Calculated properties

| crystal | symmetry | system | functional | result | experimental value |
|---|---|---|---|---|---|
| AlLaCaGeN4 | P21 | - | HSE06 | calculated band gap 3.9 eV | - |
| Hg3S2F2 | I213 | - | r²SCAN | net magnetic moment 0.0 μB/atom | - |
| GeO2 | P-3m1 | O vacancy | the study of a defect in DD-RSH-CAM (with r2SCAN+rVV10's lattice and size correction) | anion vacancy's donor level below the conduction-band bottom, by DD-RSH-CAM 2.91 eV; defect's acceptor level by DD-RSH-CAM, above the valence-band top 6.61 eV; defect's deepest level by DD-RSH-CAM, from the nearer band edge 3.01 eV | - |
| Mo5N6 (11-23) surface | P63/mcm | - | r²SCAN | surface energy 2.0 J/m2 | - |
| Ga3RbF8 | P4/nmm | - | G0W0 with the Bethe-Salpeter equation (from r2SCAN) | calculated optical gap by G0W0 and the Bethe-Salpeter equation 5.81 eV; energy of the lowest direct exciton by G0W0 and the Bethe-Salpeter equation 5.88 eV; calculated binding energy of the exciton that the optical gap counts 0.96 eV | - |
| Co12Ni17 | I-43m | - | r²SCAN | bulk modulus 213 GPa | - |
| SnZnHgCuLi3SiS8 (001) surface | P2 | - | r²SCAN | surface energy 0.5 J/m2 | - |
| TaAlPbSrO6 | F-43m | - | HSE06 | calculated band gap 4.7 eV | - |
| α-gallium sesquioxide | - | - | r2SCAN+rVV10 | density 6.46 g/cm³; cohesive energy 5.02 eV/atom | density = 6.44 g/cm³ (α, X-ray density); Ga2O3 (C2/m): cohesive energy = 4.94 eV per atom (heats of formation) |
| Bi2Sn2S5 | P-3m1 | - | HSE06+D3 | formation energy -0.4 eV/atom | - |
| Na4MoO4Te | P-42m | (101) surface, against: GaAs | r2SCAN+rVV10 | semilocal ionisation energy 4.46 eV; semilocal electron affinity 1.96 eV | - |
| Zr6Hf2C5O4 (20-1) surface | C2/m | - | r²SCAN | work function 3.0 eV | - |